{"compound": "antifluorite Na2Te", "system": "under uniaxial strain of +0.8% in the [111] direction", "method": "DFT-PBE", "lattice constant a [Å]": 7.350, "density [g/cm³]": 2.904, "mean distance to the nearest neighbour [Å]": 3.178, "shortest distance from Na to its first shell of neighbours [Å]": 3.178, "longest distance from Na to its first shell of neighbours [Å]": 3.197, "mean transverse strain [%]": -0.192, "experiment": "unstrained Na2Te (CaF2 type, Fm-3m): a = 7.33 Å; unstrained Na2Te (Fm-3m): density 2.9 g/cm³"}
{"compound": "RhCo", "space_group": "P3m1, trigonal", "method": "DFT-PBE", "density of states within about 0.2 eV of the Fermi level [states/eV per atom]": 1.257, "mean Fermi velocity [10⁵ m/s]": 3.014, "spin polarisation near the Fermi level [%]": -9.14, "largest spin moment on one atom [μB]": 1.695}
{"compound": "CdZn3O4", "space_group": "P3m1, trigonal", "system": "biaxially strained by -1.5% in the (0001) plane", "method": "LAK", "remark": "doubtful: it includes the strain energy of another functional's geometry", "energy relative to the unstrained cell [meV/atom]": 12.28}
{"compound": "Ti2SiGe", "space_group": "C2/m", "system": "-2.4% biaxial strain in the (010) plane", "method": "MACE-MPA-0 (machine-learned potential)", "energy relative to the unstrained cell [meV/atom]": 10.25, "mean in-plane stress, positive in tension [GPa]": -4.609}
{"compound": "W3Ag", "space_group": "P2/m, monoclinic", "system": "biaxially strained by +1% in the (001) plane", "method": "EAM (force field)", "volume [Å³/atom]": 17}
{"compound": "Ta2Nb2CN3", "space_group": "P3m1", "system": "+0.5% biaxial strain in the (0001) plane", "method": "PET-OMat-S (machine-learned potential)", "volume [Å³/atom]": 11}
{"compound": "GeBi4Te7", "space_group": "P-3m1, trigonal", "method": "rev-vdW-DF2", "density [g/cm³]": 7.492, "mean distance to the nearest neighbour [Å]": 3.081, "lattice constant a [Å]": 4.389, "lattice constant c [Å]": 23.94, "mean distance from the Bi site to its 6 nearest neighbours [Å]": 3.174, "experiment": "density 7.61 g/cm³ (hexagonal), a = 4.348 Å (trigonal)"}
{"compound": "Ga3NP2", "space_group": "P3m1, trigonal", "method": "DFT (LDA)", "lowest optical phonon at the zone centre (negative if imaginary) [cm⁻¹]": 70.94}
{"compound": "CdZnSn2O6", "space_group": "R3", "method": "MACE-MPA-0 (machine-learned potential)", "volume [Å³/atom]": 13}
{"compound": "TaHfN", "space_group": "P4/nmm, tetragonal", "method": "PET-OMAD-S (machine-learned potential)", "bulk modulus [GPa]": 180}
{"compound": "Li3Al2GaO6", "space_group": "C2/m", "method": "MS2", "remark": "doubtful: it includes the strain energy of another functional's geometry", "formation energy [eV/atom]": -2.5}
{"compound": "In4Ga2P3As3", "space_group": "Cm", "method": "PET-MAD-S 1.6 (machine-learned potential)", "lowest optical phonon at the zone centre (negative if imaginary) [cm⁻¹]": 47.34}